Relaxed structures from a DFT study of C on P's site at the P core of the 30° Shockley partial in GaP (F-43m)

They can include metastable forms and reference structures, such as a clean host or a free molecule. Learned potentials proposed many of the starting structures, and made any amorphous part.

The defect in the dipole's cell (CGa288P287, charge -1), relaxed in r2SCAN:
576
Lattice="20.6184 -18.908 0.9328 19.5518 18.908 -0.8187 0 0 15.4207" pbc="T T T"
P 12.018 9.043 -0.343
Ga 27.631 9.852 -0.275
P 16.518 5.867 -0.174
Ga 25.441 6.679 -0.196
P 18.735 9.022 -0.155
P 25.419 9.039 -0.2
Ga 14.262 9.821 -0.223
P 14.288 12.189 -0.197
P 21.065 2.741 -0.066
Ga 16.555 3.495 -0.109
Ga 23.282 3.529 -0.091
P 23.223 5.889 -0.144
Ga 18.749 6.657 -0.143
Ga 20.963 9.809 -0.15
P 20.97 12.171 -0.116
Ga 16.53 12.97 -0.125
Ga 23.193 12.959 -0.143
P 23.22 15.319 -0.071
Ga 21.165 0.382 0.046
P 16.596 15.332 -0.042
Ga 18.838 16.134 -0.017
Ga 14.311 0.276 0.061
Ga 25.826 -2.748 0.23
C 12.452 -0.433 0.151
Ga 12.492 -2.464 0.257
P 28.171 -6.675 0.39
P 30.428 -3.449 0.389
Ga 10.34 -5.997 0.451
Ga 30.41 -5.837 0.481
P 10.413 -3.68 0.457
P 8.091 -6.712 0.571
Ga 5.876 -2.789 0.689
Ga 32.696 -2.701 0.827
P 5.935 -0.412 0.823
Ga 3.784 0.421 0.93
P 39.649 -0.405 1.061
Ga 37.445 0.398 1.118
P 32.87 -0.353 1.229
P 4.07 2.772 1.156
Ga 6.346 3.535 1.217
P 6.393 5.9 1.321
Ga 33.165 3.608 1.441
P 33.201 5.958 1.476
Ga 8.653 6.648 1.499
P 9.262 -0.6 1.621
P 11.005 2.635 1.604
P 30.954 2.889 1.609
Ga 28.759 6.737 1.61
P 28.746 9.083 1.631
Ga 10.898 9.856 1.56
Ga 13.203 3.52 1.717
P 13.161 5.886 1.658
P 26.56 5.904 1.723
Ga 15.397 6.669 1.736
P 15.386 9.034 1.717
Ga 24.301 9.813 1.736
Ga 11.465 0.26 1.761
P 17.71 2.739 1.838
P 24.403 2.746 1.839
Ga 19.933 3.522 1.848
Ga 26.612 3.541 1.776
P 19.879 5.883 1.792
Ga 22.103 6.667 1.783
P 22.08 9.027 1.773
Ga 17.621 9.817 1.769
P 17.639 12.18 1.804
P 24.3 12.17 1.766
Ga 19.87 12.968 1.822
P 28.887 -0.391 1.882
Ga 24.528 0.386 1.937
P 19.923 15.331 1.903
Ga 22.152 16.13 1.884
P 15.588 -0.402 1.994
P 22.315 -0.405 1.972
Ga 17.803 0.382 1.971
P 18.014 -16.14 2.121
Ga 20.239 -15.343 2.089
P 20.229 -3.543 2.106
Ga 22.452 -2.761 2.109
Ga 15.753 -2.748 2.138
P 20.299 -12.982 2.165
Ga 15.863 -12.173 2.221
Ga 22.532 -12.198 2.176
P 15.866 -9.816 2.243
P 22.552 -9.835 2.203
Ga 24.789 -9.055 2.247
Ga 18.087 -9.038 2.202
P 18.064 -6.681 2.186
P 24.78 -6.692 2.221
Ga 13.598 -5.863 2.241
Ga 20.287 -5.9 2.172
P 13.538 -3.502 2.166
P 26.974 -3.538 2.199
Ga 29.206 -2.71 2.24
Ga 30.94 0.63 2.241
Ga 27.017 -5.901 2.29
Ga 9.205 -2.882 2.296
P 29.285 -9.874 2.393
Ga 11.42 -9.057 2.369
P 11.405 -6.709 2.397
P 31.535 -6.669 2.444
Ga 6.963 -5.953 2.51
P 6.986 -3.606 2.563
Ga 7.258 0.383 2.627
Ga 33.788 -5.912 2.653
P 33.841 -3.548 2.736
Ga 36.107 -2.776 2.827
P 2.744 -0.408 2.86
Ga 0.545 0.403 2.917
P 36.341 -0.416 3.028
Ga 34.147 0.366 3.126
P 7.512 2.704 3.134
P 34.25 2.758 3.326
Ga 32.097 6.73 3.424
Ga 9.808 3.4 3.457
Ga 29.886 3.7 3.547
P 9.786 5.806 3.453
P 29.858 6.024 3.538
P 12.017 9.038 3.513
Ga 12.015 6.655 3.559
Ga 14.259 9.823 3.632
Ga 27.634 9.84 3.577
P 14.346 2.733 3.696
P 27.726 2.759 3.697
Ga 16.577 3.521 3.747
P 16.526 5.885 3.681
P 23.227 5.889 3.708
Ga 18.758 6.668 3.713
Ga 25.444 6.682 3.656
P 18.741 9.03 3.699
P 25.418 9.04 3.653
Ga 20.97 9.817 3.705
P 14.28 12.193 3.66
P 20.983 12.18 3.737
Ga 16.523 12.97 3.734
Ga 23.209 12.97 3.71
Ga 27.799 0.374 3.826
P 21.068 2.742 3.784
Ga 23.282 3.528 3.761
P 16.579 15.333 3.823
P 23.264 15.335 3.781
Ga 18.818 16.131 3.843
P 18.976 -0.401 3.895
P 25.603 -0.406 3.903
Ga 14.469 0.373 3.922
Ga 21.187 0.383 3.885
P 21.339 -16.137 4.011
Ga 23.581 -15.343 4.022
Ga 19.104 -2.756 4.023
P 12.231 -0.419 3.975
Ga 16.906 -15.344 4.065
P 16.962 -12.978 4.132
P 23.646 -12.981 4.107
Ga 19.186 -12.192 4.1
P 19.199 -9.83 4.127
Ga 21.428 -9.048 4.127
P 21.41 -6.688 4.109
Ga 16.947 -5.899 4.114
Ga 23.642 -5.909 4.133
P 23.586 -3.55 4.06
P 16.895 -3.546 4.053
Ga 12.457 -2.759 4.121
Ga 25.816 -2.757 4.093
Ga 25.892 -12.205 4.17
P 25.92 -9.836 4.189
Ga 14.754 -9.027 4.177
P 14.726 -6.671 4.157
P 28.175 -6.672 4.244
P 30.442 -3.445 4.24
P 12.546 -9.835 4.264
Ga 28.166 -9.053 4.294
Ga 10.265 -5.887 4.314
Ga 30.415 -5.835 4.334
P 10.231 -3.502 4.323
P 8.065 -6.715 4.426
Ga 5.946 -2.788 4.535
P 6.201 -0.421 4.628
Ga 32.733 -2.732 4.669
Ga 3.955 0.394 4.749
Ga 31.009 0.626 4.723
P 39.585 -0.406 4.932
Ga 37.384 0.402 5.002
P 4.099 2.758 5.001
P 33.061 -0.41 5.074
Ga 6.361 3.525 5.059
P 6.402 5.893 5.163
Ga 33.186 3.614 5.276
P 33.208 5.962 5.332
Ga 8.657 6.643 5.343
P 30.989 2.873 5.425
Ga 10.898 9.857 5.414
P 10.951 2.664 5.505
P 13.152 5.87 5.518
Ga 28.753 6.74 5.49
P 28.742 9.083 5.494
Ga 13.2 3.497 5.594
Ga 26.603 3.543 5.612
P 19.885 5.886 5.646
P 26.554 5.905 5.578
Ga 15.393 6.664 5.593
Ga 22.107 6.667 5.636
P 15.384 9.031 5.571
P 22.079 9.027 5.628
Ga 17.621 9.814 5.623
Ga 24.3 9.808 5.592
P 24.292 12.163 5.627
P 29.063 -0.34 5.728
P 17.725 2.745 5.691
P 24.395 2.746 5.695
Ga 19.946 3.527 5.703
P 17.641 12.177 5.655
Ga 19.873 12.968 5.672
P 19.929 15.331 5.747
Ga 22.158 16.136 5.724
P 15.667 -0.406 5.83
P 22.29 -0.407 5.839
Ga 17.868 0.387 5.811
Ga 24.494 0.385 5.815
Ga 20.229 -15.341 5.948
P 18 -16.137 5.98
P 20.294 -12.979 6.021
Ga 22.527 -12.191 6.033
P 18.062 -6.683 6.046
Ga 20.285 -5.902 6.03
P 13.575 -3.563 6.039
P 20.226 -3.544 5.966
Ga 15.778 -2.762 5.972
Ga 22.448 -2.763 5.968
Ga 11.194 0.35 6.007
Ga 15.868 -12.169 6.073
P 15.865 -9.812 6.099
P 22.552 -9.829 6.059
Ga 18.088 -9.039 6.06
Ga 24.791 -9.049 6.104
P 24.786 -6.683 6.077
Ga 13.618 -5.916 6.1
Ga 27.027 -5.889 6.145
P 26.996 -3.521 6.052
Ga 29.234 -2.678 6.088
P 29.287 -9.878 6.244
Ga 11.419 -9.071 6.193
P 11.408 -6.726 6.189
P 31.533 -6.668 6.301
Ga 6.955 -5.969 6.378
Ga 9.167 -2.887 6.371
Ga 33.783 -5.91 6.517
P 6.956 -3.623 6.456
P 33.829 -3.545 6.614
P 2.773 -0.401 6.65
Ga 36.091 -2.764 6.694
Ga 0.569 0.404 6.724
Ga 7.094 0.402 6.685
P 36.272 -0.4 6.925
Ga 34.061 0.424 7.048
P 7.47 2.732 7.014
P 9.169 -0.596 7.061
P 34.237 2.79 7.192
P 9.773 5.836 7.32
Ga 32.088 6.732 7.279
Ga 9.769 3.45 7.354
Ga 29.892 3.594 7.383
P 29.873 5.953 7.385
Ga 12.015 6.659 7.419
P 12.017 9.04 7.368
Ga 27.622 9.832 7.435
P 27.707 2.774 7.542
P 16.533 5.893 7.537
Ga 25.439 6.672 7.514
P 25.411 9.03 7.51
Ga 14.262 9.821 7.488
P 14.288 12.189 7.513
Ga 27.873 0.42 7.62
P 14.373 2.738 7.558
P 21.067 2.741 7.644
Ga 16.596 3.534 7.601
Ga 23.282 3.528 7.619
P 23.222 5.887 7.566
Ga 18.763 6.672 7.568
P 18.74 9.032 7.555
Ga 20.967 9.814 7.56
P 20.971 12.175 7.594
Ga 16.53 12.97 7.585
Ga 23.193 12.959 7.567
P 23.217 15.319 7.639
P 25.658 -0.394 7.73
P 16.595 15.332 7.668
Ga 18.838 16.134 7.694
P 18.962 -0.4 7.774
Ga 14.625 0.391 7.765
Ga 21.174 0.381 7.756
P 21.347 -16.138 7.857
Ga 16.904 -15.337 7.928
Ga 23.589 -15.346 7.867
P 16.884 -3.543 7.914
P 23.594 -3.543 7.913
Ga 19.099 -2.757 7.883
Ga 25.825 -2.748 7.94
P 12.468 -0.441 7.852
P 16.96 -12.972 7.991
P 23.65 -12.984 7.953
Ga 19.185 -12.191 7.958
Ga 25.898 -12.215 8.02
P 19.201 -9.829 7.984
P 25.921 -9.844 8.042
Ga 14.748 -9.041 8.04
Ga 21.429 -9.046 7.984
P 14.722 -6.686 8.032
P 21.414 -6.685 7.964
Ga 16.941 -5.9 7.973
Ga 23.646 -5.904 7.987
Ga 12.498 -2.805 7.984
P 12.526 -9.82 8.123
Ga 28.167 -9.062 8.148
P 28.172 -6.679 8.1
P 30.427 -3.45 8.1
Ga 10.32 -6.055 8.161
Ga 30.41 -5.838 8.192
P 10.35 -3.742 8.167
P 8.072 -6.736 8.281
Ga 5.871 -2.79 8.399
Ga 32.696 -2.701 8.537
P 5.915 -0.414 8.535
Ga 3.767 0.422 8.641
P 39.649 -0.405 8.771
Ga 37.444 0.399 8.829
P 32.87 -0.353 8.939
P 4.068 2.771 8.868
Ga 6.344 3.535 8.936
P 6.392 5.899 9.033
Ga 33.165 3.608 9.152
P 33.2 5.958 9.188
Ga 8.652 6.643 9.22
P 9.225 -0.604 9.328
P 10.994 2.686 9.348
P 30.953 2.889 9.319
Ga 28.758 6.732 9.321
P 28.744 9.078 9.342
Ga 10.898 9.854 9.271
P 13.163 5.886 9.372
P 26.558 5.902 9.434
P 15.387 9.037 9.429
Ga 24.301 9.812 9.447
Ga 13.22 3.52 9.454
Ga 26.612 3.539 9.487
P 19.883 5.887 9.504
Ga 15.4 6.673 9.451
Ga 22.106 6.669 9.495
P 22.08 9.029 9.484
Ga 17.622 9.819 9.481
P 17.639 12.182 9.515
P 24.297 12.169 9.477
Ga 19.87 12.969 9.533
P 28.886 -0.39 9.593
P 17.721 2.745 9.553
P 24.402 2.746 9.551
Ga 19.942 3.527 9.561
P 19.923 15.331 9.613
Ga 22.151 16.13 9.596
P 15.649 -0.4 9.745
P 22.312 -0.404 9.69
Ga 11.318 0.363 9.738
Ga 17.856 0.388 9.704
Ga 24.525 0.386 9.65
P 18.014 -16.139 9.83
Ga 20.238 -15.343 9.8
P 20.23 -3.542 9.821
Ga 15.777 -2.757 9.844
Ga 22.453 -2.761 9.821
P 20.299 -12.982 9.875
Ga 15.862 -12.171 9.935
Ga 22.532 -12.198 9.886
P 22.552 -9.835 9.913
Ga 18.087 -9.039 9.915
P 18.063 -6.682 9.901
P 24.779 -6.691 9.931
Ga 20.287 -5.9 9.884
P 13.573 -3.558 9.93
P 26.973 -3.538 9.909
Ga 29.205 -2.709 9.95
P 15.863 -9.813 9.961
Ga 24.789 -9.055 9.957
Ga 13.613 -5.913 9.974
Ga 27.017 -5.901 9.999
Ga 9.2 -2.89 10.024
Ga 30.94 0.63 9.951
P 29.285 -9.877 10.107
Ga 11.419 -9.067 10.083
P 11.405 -6.72 10.111
P 31.535 -6.67 10.154
Ga 6.961 -5.958 10.223
P 6.98 -3.608 10.274
Ga 7.225 0.386 10.344
Ga 33.788 -5.912 10.363
P 33.841 -3.549 10.446
Ga 36.107 -2.776 10.538
P 2.741 -0.408 10.575
Ga 0.543 0.403 10.63
P 36.342 -0.416 10.739
Ga 34.148 0.366 10.836
P 7.515 2.703 10.851
P 34.25 2.757 11.036
Ga 32.097 6.731 11.137
Ga 9.814 3.4 11.233
P 9.784 5.807 11.182
P 12.017 9.037 11.224
Ga 29.886 3.7 11.259
P 29.858 6.024 11.25
Ga 12.015 6.653 11.278
Ga 14.258 9.823 11.346
Ga 27.634 9.84 11.288
P 14.348 2.732 11.423
P 27.726 2.759 11.408
P 16.527 5.885 11.394
P 23.227 5.889 11.42
Ga 18.758 6.668 11.424
Ga 25.445 6.682 11.367
P 18.741 9.031 11.41
P 25.418 9.04 11.365
Ga 20.97 9.817 11.416
P 14.28 12.193 11.372
P 20.983 12.18 11.448
Ga 16.523 12.97 11.445
Ga 23.209 12.97 11.422
Ga 27.799 0.375 11.537
P 21.068 2.742 11.499
Ga 16.578 3.522 11.462
Ga 23.283 3.528 11.473
P 16.579 15.332 11.534
P 23.264 15.335 11.491
P 18.976 -0.399 11.64
P 25.603 -0.406 11.615
Ga 21.187 0.384 11.61
Ga 18.819 16.131 11.554
P 21.338 -16.137 11.722
Ga 23.579 -15.343 11.735
Ga 19.106 -2.756 11.739
Ga 14.476 0.373 11.653
Ga 16.906 -15.344 11.776
P 16.962 -12.978 11.844
P 23.645 -12.981 11.817
Ga 19.186 -12.192 11.811
P 19.199 -9.83 11.839
Ga 21.428 -9.048 11.838
P 21.411 -6.688 11.82
Ga 16.947 -5.897 11.83
Ga 23.643 -5.909 11.844
P 16.897 -3.543 11.771
P 23.586 -3.55 11.772
Ga 25.816 -2.757 11.804
P 12.242 -0.415 11.802
Ga 25.891 -12.204 11.883
P 25.919 -9.835 11.899
Ga 14.754 -9.026 11.902
P 14.726 -6.668 11.902
P 30.442 -3.445 11.949
Ga 12.458 -2.759 11.853
P 12.546 -9.834 11.981
Ga 28.165 -9.051 12.004
P 28.174 -6.671 11.953
Ga 10.264 -5.885 12.027
Ga 30.415 -5.834 12.044
P 10.231 -3.5 12.042
P 8.065 -6.715 12.138
Ga 5.946 -2.788 12.251
P 6.201 -0.423 12.35
Ga 32.733 -2.732 12.38
Ga 31.009 0.626 12.433
Ga 3.956 0.395 12.464
P 39.586 -0.407 12.645
Ga 37.385 0.401 12.713
P 4.099 2.759 12.713
P 33.061 -0.41 12.784
Ga 6.361 3.524 12.775
P 6.402 5.894 12.875
Ga 33.186 3.614 12.987
P 33.208 5.962 13.044
P 30.989 2.873 13.136
Ga 8.655 6.652 13.062
Ga 10.897 9.859 13.124
P 13.15 5.865 13.229
Ga 28.754 6.745 13.202
P 28.744 9.089 13.206
P 10.976 2.579 13.252
Ga 13.18 3.49 13.325
Ga 26.604 3.546 13.323
P 26.556 5.908 13.289
Ga 15.388 6.658 13.307
Ga 22.105 6.666 13.348
P 15.383 9.027 13.282
P 22.079 9.025 13.339
Ga 17.619 9.812 13.335
Ga 24.3 9.808 13.304
P 24.294 12.164 13.338
P 29.064 -0.34 13.438
P 17.717 2.741 13.406
P 24.396 2.746 13.407
Ga 19.938 3.523 13.416
P 19.881 5.883 13.358
P 17.641 12.176 13.366
Ga 19.872 12.967 13.383
Ga 22.159 16.135 13.436
Ga 17.819 0.384 13.546
Ga 24.497 0.386 13.528
P 19.93 15.33 13.458
P 15.608 -0.397 13.591
P 22.293 -0.407 13.557
P 18 -16.138 13.69
Ga 20.228 -15.341 13.659
P 20.295 -12.979 13.732
Ga 22.527 -12.191 13.743
Ga 20.286 -5.901 13.742
P 20.225 -3.544 13.681
Ga 22.447 -2.763 13.681
Ga 15.76 -2.746 13.677
Ga 15.869 -12.17 13.787
P 15.867 -9.814 13.817
P 22.553 -9.829 13.769
Ga 18.088 -9.036 13.773
Ga 24.791 -9.048 13.815
P 18.063 -6.68 13.76
P 24.787 -6.683 13.786
Ga 13.602 -5.865 13.834
P 13.55 -3.504 13.794
P 26.996 -3.52 13.762
Ga 29.234 -2.678 13.798
Ga 11.42 -9.06 13.907
P 11.408 -6.712 13.904
Ga 27.027 -5.888 13.854
P 29.285 -9.871 13.956
P 31.533 -6.666 14.011
Ga 11.37 0.248 13.992
Ga 6.957 -5.966 14.091
Ga 9.169 -2.878 14.104
Ga 33.783 -5.909 14.228
P 6.959 -3.623 14.167
P 33.829 -3.544 14.325
Ga 36.091 -2.764 14.405
P 2.777 -0.401 14.365
Ga 0.572 0.403 14.437
Ga 7.125 0.408 14.397
P 36.272 -0.4 14.636
P 7.483 2.739 14.722
P 9.192 -0.595 14.792
Ga 34.061 0.424 14.758
P 34.238 2.789 14.903
P 9.775 5.835 15.026
Ga 32.089 6.736 14.989
Ga 9.797 3.445 15.057
Ga 29.893 3.596 15.093
P 29.874 5.955 15.096
Ga 12.013 6.662 15.126
Ga 27.876 0.421 15.33
P 14.337 2.68 15.266
P 27.709 2.775 15.253
P 25.662 -0.394 15.441
P 18.951 -0.401 15.486
P 21.347 -16.138 15.567
Ga 16.905 -15.339 15.638
Ga 23.589 -15.346 15.577
P 16.871 -3.534 15.625
P 23.596 -3.544 15.624
Ga 19.087 -2.757 15.593
P 16.962 -12.975 15.701
P 23.649 -12.984 15.664
Ga 19.186 -12.191 15.669
Ga 25.897 -12.214 15.73
P 19.203 -9.83 15.694
Ga 21.431 -9.046 15.694
P 14.718 -6.673 15.743
P 21.416 -6.686 15.674
Ga 16.937 -5.888 15.684
Ga 23.647 -5.904 15.698
P 12.526 -9.815 15.833
P 25.921 -9.843 15.752
Ga 14.745 -9.03 15.75
Ga 28.165 -9.056 15.859
